Computed values

bare Ru(0001), reaction Hf(NEtMe)4 → C12H31HfN4* + H* (by C-H scission; Hf(NEtMe)4 = tetrakis(ethylmethylamido)hafnium) at a full inhibitor layer of 3-hexyne (bound by hexyne → C6H9* + ½ H2; 3.2 per nm²), 1.57 nm² cell by r2SCAN+rVV10 → q_Bader of the reacting C atom at the transition state -0.21 e, q_Bader of the reacting H atom at the transition state -0.04 e